Calculated properties

formula  space group  functional  result
monoclinic Li2Ta5NbO16  Pc, No. 7  r2SCAN  average nearest-neighbor distance around Nb (CN = 5) 1.956 angstrom; average nearest-neighbor distance around Ta (CN = 5) 1.963 angstrom
Ti5NbTa2C6  Amm2  r2SCAN  average nearest-neighbor distance around Nb (CN = 5) 2.190 angstrom